r²SCAN+rVV10 run on Mn2Ga2Se5 in P-3m1 finished: ab-plane effective electron mass = 0.14 mₑ, c-axis electron effective mass = 0.28 mₑ
r2SCAN meta-GGA run on Na₅CuO₂(OH)₂ in Pnma, orthorhombic finished: c-axis electron effective mass = 0.76 mₑ, electron effective mass along the a axis = 0.88 mₑ, effective electron mass in the b direction = 0.98 mₑ
r²SCAN+rVV10 run on RbK₂MgBr₅ in Immm, orthorhombic finished: electron effective mass along the a axis = 0.35 mₑ, c-axis electron effective mass = 0.37 mₑ, effective electron mass in the b direction = 0.40 mₑ
r2SCAN meta-GGA run on Re₄Ge₇ in P-4c2, tetragonal finished: ab-plane effective electron mass = 1.3 mₑ, c-axis electron effective mass = 4.2 mₑ
r²SCAN+rVV10 run on C₁₂H₁₇ClO₃ in P-1, triclinic finished: electron effective mass m_e* at 3° to [011] = 8.9 mₑ, electron effective mass m_e* at 21° to [110] = 27 mₑ
r2SCAN meta-GGA run on Cu₂ZnTeO₆ in C2/c, monoclinic finished: electron effective mass at 7° from the a axis = 3.9 mₑ, conduction-band effective mass at 7° from the normal to the (001) plane = 6.1 mₑ, effective electron mass in the b direction = 14 mₑ
r2SCAN meta-GGA run on trilithium heptaphosphide (Li₃P₇) in P2₁2₁2₁, orthorhombic finished: effective electron mass in the b direction = 1.3 mₑ, electron effective mass along the a axis = 1.5 mₑ, c-axis electron effective mass = 1.9 mₑ
r2SCAN meta-GGA run on La₃InCrS₇ in P1, triclinic finished: electron effective mass m_e* at 7° to [111] = 5.0 mₑ, electron effective mass m_e* at 3° to [01−1] = 9.1 mₑ, electron effective mass m_e* at 20° to [1−1−1] = 15 mₑ
r²SCAN+rVV10 run on RbPuVS₄ in P2₁/m, monoclinic finished: electron effective mass at 6° from the normal to the bc plane = 3.6 mₑ, effective electron mass in the b direction = 3.9 mₑ, electron effective mass along a direction 6° from [001] = 16 mₑ
r²SCAN+rVV10 run on Cs₄AuHF₂ in P2/m, monoclinic finished: effective electron mass in the b direction = 0.44 mₑ, electron effective mass m_e* at 5° to [101] = 0.70 mₑ, electron effective mass m_e* at 3° to [10−1] = 1.4 mₑ
r²SCAN+U run on thortveitite-type chromium(II) diphosphate finished: conduction-band effective mass at 24° from the normal to the (001) plane = 1.5 mₑ, effective electron mass in the b direction = 2.1 mₑ, electron effective mass m_e* at 3° to [10−1] = 28 mₑ
r²SCAN+rVV10 run on Ba₃TeS₂ in Immm, orthorhombic finished: effective electron mass in the b direction = 0.35 mₑ, electron effective mass along the a axis = 0.49 mₑ, c-axis electron effective mass = 0.54 mₑ
r²SCAN+rVV10 run on C6H10Cl4CuN8 in P21/c finished: c-axis electron effective mass = 5.0 mₑ, effective electron mass in the b direction = 6.9 mₑ
r²SCAN+rVV10 run on Zn₃Si₄O₁₀(OH)₂ in P-1, triclinic finished: electron effective mass at 9° from the a axis = 0.42 mₑ, electron effective mass m* along a direction tilted 12° from the reciprocal axis b* = 0.43 mₑ, m_e* (⊥ ab) = 0.53 mₑ
r2SCAN meta-GGA run on K2BiMoO4(PO4) in Ibca finished: electron effective mass along the a axis = 1.9 mₑ, effective electron mass in the b direction = 5.3 mₑ, c-axis electron effective mass = 9.4 mₑ
r²SCAN+rVV10 run on C₁₄H₁₅N₅O in P-1, triclinic finished: electron effective mass m_e* at 7° to [1−11] = 6.8 mₑ, electron effective mass at 26° from the normal to the bc plane = 46 mₑ